- 2H-aluminium nitride, B_Al–V_N, q = +2, point group Cs: DFT-r2SCAN mean separation of the defect's boron atom from 3 neighbouring nitrogen atoms 1.531 angstrom, total spin moment m_spin 1 μB